First-principles data

* amorphous InGaZnO4 (cooled at 270 K/ps), O atom (bonded to 2 Ga and 1 Zn at 1.84 to 1.94 Å), defect-free, quenched sample 6: HSE06 on r2SCAN geometries (remark: such values missed their lab check; a learned potential made the glass) quadrupole coupling C_Q of ¹⁷O 5.72 MHz